DFT (r2SCAN) gives an O atom (bonded to 2 In, 1 Ga and 1 Zn; 2.95 Å from the defect) at an O vacancy holding one H (charge +1; as H on metal; the missing O was bonded to 2 In and 2 Zn; nearest metals Zn at 1.8 Å, Zn at 1.9 Å, In at 2.0 Å, In at 2.6 Å and In at 3.7 Å) in amorphous In-Ga-Zn oxide (In:Ga:Zn = 4:2:3) (remark: such values missed their lab check; a learned potential made the glass) a quadrupole coupling C_Q of ¹⁷O of -2.38 MHz and a field-gradient asymmetry η of 0.76.
HSE06 (relaxed in HSE06) gives H interstitial in low-density amorphous InGaZnO4 (4.75 g/cm³) (168-atom supercell, sample 7, EF at the CBM, referenced to ½H2) (remark: a learned potential made the glass; the activation energy is too high, to judge by measurements) a lowest formation energy plus long-range migration barrier (charge +1) of 0.65 eV.
DFT (r2SCAN) predicts that polar orthorhombic (Pca21) HfO2 with Ba on 3.12% of the cation sites and compensating vacancies on 1.56% of the O sites ((001) film at -1% biaxial strain, one quasi-random Hf31BaO63 cell, uniform polarization reversal with the polar and spacer layers swapping roles) (remark: not checked against measurements) has a switching barrier of 91.6 meV per formula unit, an energy of the reversed state relative to the start, with the dopants left in place of 32.7 meV per formula unit and a spontaneous polarization (half the charge switched along c) of 50.6 μC/cm².
r²SCAN+rVV10 predicts that a freestanding GaN thin film with (11-20) orientation and 10 cation layers derived from the wurtzite structure (P63mc) (under -2% biaxial strain, clean surfaces) (remark: not checked against measurements) has a mean bond length in cation layer 1 (counted from the surface, mean of both faces) of 1.866 Å, a mean bond length in cation layer 2 (counted from the surface, mean of both faces) of 1.932 Å, a mean bond length in cation layer 3 (counted from the surface, mean of both faces) of 1.936 Å, a mean bond length in cation layer 4 (counted from the surface, mean of both faces) of 1.932 Å and a mean bond length in cation layer 5 (counted from the surface, mean of both faces) of 1.932 Å.
DFT (r2SCAN) gives a Ga atom (bonded to 4 O; 3.45 Å from the defect) at interstitial H (charge -1; as H on metal; nearest metals Ga at 1.6 Å, Zn at 2.6 Å, Zn at 2.9 Å, Zn at 3.0 Å and Zn at 3.0 Å) in amorphous In-Ga-Zn-O (In:Ga:Zn = 1:1:4) (remark: such values missed their lab check; a learned potential made the glass; usually not the lowest form at this charge) a quadrupole coupling C_Q of ⁷¹Ga of -9.3 MHz and a field-gradient asymmetry η of 0.60.
rev-vdW-DF2 on r²SCAN+rVV10 geometries predicts that single Mn atom on freestanding 1H-WS2 monolayer with an S divacancy formed by removing the top and bottom S atoms of one column (remark: the same calculation in r2SCAN+rVV10 missed its lab check) has a binding energy (at its deepest site, against the free atom, positive if bound) of 2.87 eV, an energy relative to the free atom (at the transition state for passing through) of 0.53 eV, an energy relative to an adatom on the pristine sheet (at its deepest site) of -2.43 eV and an energy relative to an adatom on the pristine sheet (at the transition state for passing through) of 0.97 eV.
DFT (r2SCAN) gives antipolar orthorhombic HfO2 (Pbca) with 12.5 cat.% Al, 6.25 cat.% Ce and charge-compensating oxygen vacancies (3.12% of O sites) (fully relaxed, single Hf26Al4Ce2O62 SQS) (remark: not checked against measurements) a calculated band gap (counting any defect levels) of 1.9 eV.
r²SCAN+rVV10 predicts that the reaction Hf(NMe2)4 → C8H23HfN4* + H* (by C-H scission; Hf(NMe2)4 = tetrakis(dimethylamido)hafnium) at a full inhibitor layer of thiophene (bound by thiophene → C4H4S*; 2.7 per nm²) on bare W(110) surface (in-plane cell area 1.48 nm²) (remark: not checked against measurements) has a transition-state energy (relative to the separated reactants) of 0.02 eV, an activation barrier (from the adsorbed state) of 1.01 eV, a shift of the transition-state energy by the inhibitor (inhibited less uninhibited surface, each at its best site) of 3.64 eV and a reaction energy (from the separated reactants to the adsorbed products) of -0.34 eV.
DFT (r2SCAN) gives an O atom (bonded to 3 Ga; 3.53 Å from the defect) at an O vacancy (charge 0; the missing O was bonded to 3 Ga; nearest metals Ga at 1.6 Å, Ga at 1.6 Å, Ga at 3.0 Å, Ga at 3.1 Å and Ga at 3.8 Å) in a-Ga2O3 (remark: such values missed their lab check; a learned potential made the glass) a quadrupole coupling C_Q of ¹⁷O of 6.18 MHz and a field-gradient asymmetry η of 0.34.
HSE06 + one-dimensional multiphonon theory gives P on O's site in monoclinic HfO2 (P21/c) (on the O site with 4 Hf neighbours at a mean 2.20 Å, net spin 0 μB at charge +5 and 1 μB at charge +4, in a metastable form at charge +5) (remark: it has rearranged away from the named sites; one charge is never the lowest (negative U); an unsure charge correction; the carrier moves to other atoms on the way, and a lower barrier may exist; one vibration describes it poorly; other routes probably dominate; depends on where the coupling is taken; such values missed their lab check badly, and real capture can be far faster) a direct multiphonon capture cross-section at 300 K (electron capture at charge +5) of 1e-17 cm², a direct multiphonon capture cross-section at 150 K (electron capture at charge +5) of 1.2e-17 cm², a direct multiphonon capture cross-section at 450 K (electron capture at charge +5) of 1.6e-17 cm², a direct multiphonon capture coefficient at 300 K (electron capture at charge +5) of 9.4e-11 cm³/s and an activation energy of the capture cross-section near 300 K (electron capture at charge +5) of 0.01 eV.
rev-vdW-DF2 predicts that Ti_6 on the (101) surface of α-cristobalite SiO2 bearing 4.9 F atoms per nm² (lowest-energy geometry found, no chemical reaction with the support) (remark: the same calculation in r2SCAN+rVV10 missed its lab check; may include a change of the surface itself; an atom lies within the surface; rests on an intact structure that is metastable against reacting with the surface; a cluster changed between flat and heaped in this method; the flat form isn't level) has a binding energy per atom against isolated adatoms (positive if bound) of 3.17 eV, an energy per atom relative to the bulk metal of 1.94 eV, a binding energy per atom against free atoms (positive if bound) of 3.45 eV and an energy to split into adsorbed clusters of 3 and 3 atoms of 4.21 eV.
transition-state theory on rev-vdW-DF2//r²SCAN+rVV10 predicts that bis(ethylcyclopentadienyl)ruthenium adsorbed on a full inhibitor layer of 1,3-dimethylimidazol-2-ylidene (bound by IMe → C5H7N2* + ½ H2; 3.4 per nm²) on bare TiN(100) (1.78 nm² cell) (remark: not checked against measurements; its electronic state is in doubt; with estimated vibrations) has a Arrhenius activation energy of molecular desorption (250 °C) of 0.56 eV, a log10 of the rate constant of molecular desorption in s⁻¹ (150 °C) of 11.5 and a log10 of the rate constant of molecular desorption in s⁻¹ (250 °C) of 12.8.
HSE06 ΔSCF on r²SCAN+rVV10 geometries predicts that an F atom (in F5H5HfN3W; bonded to W and Hf) of the adsorbed product of the step Hf-N-H* + WF6 → Hf-N-WF5* + HF (earlier: HfCl4 binds at N-H and loses Cl as HCl, then NH3 replaces the grafted group's Cl with NH2, releasing HCl (three times)) on (0001) face of beta-Si3N4 bearing 6.0 NH2 and 6.0 NH species per square nanometre (at a coverage of 0.67/nm²) (remark: not checked against measurements; the product may have lower forms) has a core-level F 1s binding-energy shift (relative to F bonded to W in gaseous WF6) of -4.66 eV.
DFT (r2SCAN) predicts that Rh_Si in 4H-carborundum (P63mc, hexagonal) (polytype 4H, h site of the Si sublattice, defect charge +1) has a displacement of Rh from the lattice site of 0.02 Å.
scalar-relativistic Hartree-Fock gives an isolated K⁰–Ta⁰ atom pair (zero of energy at infinitely separated atoms, lowest electronic state obtained) (remark: not checked against measurements; lacks spin-orbit coupling, which matters here) an interaction energy (1.6 Å apart) of 16.45 eV, an interaction energy (1.8 Å apart) of 8.442 eV, an interaction energy (2 Å apart) of 4.593 eV, an interaction energy (2.2 Å apart) of 2.718 eV, an interaction energy (2.4 Å apart) of 1.742 eV and an interaction energy (2.6 Å apart) of 1.051 eV.
a mean-field microkinetic model on r²SCAN+rVV10//rev-vdW-DF2 (worse than guessing on published processes) predicts that the thermal ALD cycle CoH(PF3)4 → purge → AlI3 → purge → H2 → purge for CoAl on the Al/Co-terminated (110) surface of CoAl (doses: 10 Pa for 2 s then 100 Pa for 10 s then 100 Pa for 10 s, with 5 s purges) (remark: this model missed its lab check; growth from the precursor alone may be false; the slab's lower magnetic state isn't used; no growth of CoAl; that may be false, as this functional puts deposition too far uphill; not yet steady) has a net Al growth per cycle (200 °C) of -0.0056 atoms/nm², a net Co growth per cycle (200 °C) of 0.00 atoms/nm², a net Al growth per cycle (400 °C) of 0.023 atoms/nm² and a net Co growth per cycle (400 °C) of 0.023 atoms/nm².